DFT results

* free-standing (011) slab of polar orthorhombic (Pca21) Hf0.5Zr0.5O2 with 8 cation layers, polar axis along c, alternating Hf and Zr planes, 1 OH⁻ adsorbed on the positive surface and 1 H⁺ on the negative surface per 37 Å² cell: r2SCAN on r2SCAN+rVV10 geometries (remark: not checked against measurements; sensitive to the arrangement of H) vacuum level step across the film (positive-polarization side minus negative-polarization side) 1.26 eV
* a free-standing (001) film of 6 cation layers cut from polar orthorhombic (Pca21) HfO2, polar axis c, with 2 H2O taken up on each face per 26 Å² cell, faces named by its polarization as cut: r2SCAN on r2SCAN+rVV10 geometries (remark: not checked against measurements; the film left that phase as it relaxed, and what it became depends on the search; sensitive to the arrangement of H) vacuum level step across the film (positive-polarization side minus negative-polarization side) 0.01 eV
* free-standing (111) slab of polar orthorhombic (Pca21) ZrO2 with 5 cation layers, bulk P along [001], H2O surface density of 5 per 46 Å² on each of the two faces: LDA on r2SCAN+rVV10 geometries (remark: not checked against measurements; some molecules are loosely bound and turn easily; sensitive to the arrangement of H) vacuum level step across the film (positive-polarization side minus negative-polarization side) -1.90 eV